Calculated properties

- aluminum antimonide(100) surface (space group F-43m), slab thickness 18.5 Å, surface cell 1×1, ions relaxed, plane spacing d = 1.54 Å at the cut, as-cut terminations Al and Sb: r2SCAN (remark: the clean faces are a reconstruction, which may need heat to form; may depend on the slab's thickness) workfunction (on the side cut with Al outermost) 4.20 eV, workfunction (on the side cut with Sb outermost) 5.79 eV
- CHNH2* → CNH2* + H* on Co/Si-terminated CoSi2(110): rev-vdW-DF2 C-H separation at the saddle point for the dissociating bond 1.57 Å, magnitude of the imaginary frequency at the transition state in the rigid-slab approximation 673 cm^-1, net Bader charge of the adsorbate at the transition state -0.57 e, ΔE_ZPE‡ for the forward reaction -0.17 eV
- CdF2(111), reaction Cd* + 2 F* + 2 Zn(C2H5)2(g) → Cd vacancy + Cd(C2H5)2(g) + 2 ZnF(C2H5)(g) at a top Cd atom (originally bonded to 7 F), 1.50 nm² cell: r2SCAN+rVV10 (remark: this method missed its lab check on which materials etch) overall reaction energy per atom removed 3.86 eV
- silver at a Σ3 (112)[1-10] symmetrical tilt grain boundary in face-centered cubic iridium, substitutional solute on the Ir site, 2.76 atoms nm⁻²: PBEsol + SOC + Landauer transport (remark: the same calculation in r2SCAN missed its lab check on pure metals' clean boundaries; may not be converged) additional specific resistance due to the solute 0.085 fΩ m², resistance–area product (RA) 0.686 fΩ m², 1 − T̄ (T̄ = mean electron transmission probability) 56.6 %, Landauer conductance per unit area 0.8246 ×10¹⁵ S/m²
- breaking of the Si-O bond in Si(OH)3-OB(OH)3⁻ (a model cluster for borosilicate glass) by H2PO4⁻ in aqueous solution, 3 added explicit waters, c(etchant) = 1 mol/L, along the associative path: B3LYP-D4/C-PCM (remark: this method missed its lab check; continuum solvation is poor at so high a charge) G(top) − G(bottom) at 25 °C for the two points that set the ωB97M-V barrier 70.6 kJ/mol
- 4H-silicon carbide (space group P63mc), point defect Ta_C, polytype 4H, site C(k), defect charge +2, unpaired electrons: 1, Ta off-site after relaxation, defect density 1e20 cm^-3, scattering by free carriers excluded: HSE06 (partly with r2SCAN force constants) + T-matrix and Boltzmann transport (remark: the same calculation in r2SCAN missed its lab check on dopants that give free carriers; the defect's scattering is probably a little low; leaves out scattering by the defect's spin or reorientation; from a small supercell, whose images affect the defect strongly) ⟨τph-def⁻¹⟩ at 2 THz (IFC perturbation only) 0.43 ns⁻¹, ⟨τph-def⁻¹⟩ at 3 THz (IFC perturbation only) 2.4 ns⁻¹, ⟨τph-def⁻¹⟩ at 4 THz (IFC perturbation only) 9.6 ns⁻¹, ⟨τph-def⁻¹⟩ at 6 THz (IFC perturbation only) 160 ns⁻¹, ⟨τph-def⁻¹⟩ at 8 THz (IFC perturbation only) 190 ns⁻¹, ⟨τph-def⁻¹⟩ at 12 THz (IFC perturbation only) 220 ns⁻¹
- (CH3)3CNH2 adsorbed on Rh(111) precovered with 3.0 PF3 per nm², 1.01 nm² cell: optB88-vdW//rev-vdW-DF2 (remark: the same calculation in rev-vdW-DF2 missed its lab check on clean surfaces) adsorption energy E_ads (negative = bound) -1.84 eV, ΔΔE_ads vs. clean surface (positive = weaker binding) -0.33 eV
- reaction Ru(cod)(CO)3* → Ru(cod)(CO)2* + CO* on Ru(0001) precovered with 10.1 H per nm², 1.59 nm² cell, cod: 1,5-cyclooctadiene: harmonic transition-state theory on RPBE//rev-vdW-DF2 (remark: the search may have missed a lower arrangement of the layer; may be too fast, as any rise to the separated fragments isn't counted) log₁₀ of the reaction probability per gas-surface collision at 300 °C, without blocking by the layer -2.3
- H diffusion into the Si-terminated TaSi2(10-12) surface, 9.8 H atoms per nm² adsorbed (10 per cell), weakest-bound atom only, from the most stable surface site to the most stable site no deeper than 2.15 Å, remaining H left on the surface, over-the-barrier only: r2SCAN+rVV10 + harmonic transition-state theory on rescaled rev-vdW-DF2 geometries and vibrations (remark: not checked against measurements; metastable, as a structure with another adatom moved lies lower) log₁₀(k/s⁻¹) at 200 °C -0.5, log₁₀(k/s⁻¹) at 300 °C 1.9, log₁₀(k/s⁻¹) at 400 °C 3.6
- clean GaAs(110), C atom (in C2H6N; bonded to 3 H and N; one of 2 alike) of the adsorbed product of the step Ti(NMe2)4 → Ti(NMe2)3* + NMe2*, θ = 0.74 nm⁻²: r2SCAN on r2SCAN+rVV10 geometries (remark: the product may have lower forms) ground-state q_Bader(C) 0.39 e, Bader charge of C with the core hole (hole charge included) -0.76 e, adsorbate Bader electron gain in the core-hole state (overstates charge transfer) 0.19
- neutral aqueous hydrolysis of GaF2(H2O)–NHGa(OH)2(H2O) (a cluster mimicking GaN) at the Ga–N bond, hydrolysis in pure H₂O, 3 explicit waters in addition to the reactants: LC-ωPBE-D3(BJ)/SMD//B3LYP-D4 (remark: this method missed its lab check; the change with temperature is unreliable; the metal has fewer neighbors than in many solids, so may react far more easily than its film; the metal may hold too few waters; ωB97M-V's barriers on metals are below measured ones; forms with a further bridge, which can be much lower, were left out) decadic logarithm of the Eyring–Polanyi rate per bond in s⁻¹ at 80 °C in neat water 3.5, decadic logarithm of the Eyring–Polanyi rate per bond in s⁻¹ at 160 °C in neat water 3.5
- α-cristobalite SiO2(101) surface with 4.9 single silanol groups per nm², band of the Mo-O stretch of O bonded to Mo (one mode per cell) at the reacting site before the step O-MoOCl3* + H → O-MoOCl2* + HCl (earlier: MoOCl4 binds at O-H and loses Cl as HCl), slab model with a cell area of 1.6 nm²: rev-vdW-DF2 average length of the bonds undergoing the stretching vibration 1.666 Å